First-principles data

Compound	Symmetry	Case	Functional	n-type Seebeck coefficient S (CRTA, n = 10²¹ cm⁻³, T = 600 K) [uV/K]	m*$_{cond}$ (n-type, n = 10²¹ cm⁻³, T = 600 K) [m_e]	Complexity factor N$_v$*K* for n-type doping of 10²¹ carriers/cm³ at 600 K	Power factor S²σ at optimal electron doping at 600 K for a relaxation time of 10 fs [μW/(cm K²)]	Maximum n-type power factor along the best axis at 600 K (τ = 10 fs) [μW/(cm K²)]	n-type power factor anisotropy at 600 K (best-axis peak over worst-axis value at the same doping)
cubic Ba$_2$TiSnO$_6$	Fm-3m	temperature: 600, bands: hse06, doping: 21	Boltzmann transport at a constant relaxation time (r2SCAN's bands fitted to HSE06's, with spin-orbit coupling)	-192	1.81	3.9	57.1	57.1	1.0